First-principles data

rev-vdW-DF2 predicts that CoPSe3 [R-3] has a cell volume per atom of 19.8 Å^3/atom.
LAK predicts that Fe2CoCu [P2/m] (+3.6% (001) biaxial strain, out-of-plane dimension fixed) has a net magnetization of 1.94 Bohr magnetons per atom.